DFT results

Calculations on a Ge dangling bond with mixed back-bonding (two Si, one Ge) near SiO2-covered relaxed Si0.5Ge0.5(001) (0.5 Å into the Si0.5Ge0.5 from interface 2, total charge +1, reaction: Ge-H → bare Ge + H in a nearby bond) with HISS (remark: one path at one site in one model; the products have a lower arrangement; the same calculation in HSE06 missed its lab check) yield a final-state total energy relative to the neutral passivated site plus a hole at the Si0.5Ge0.5 valence-band edge of 1.89 eV.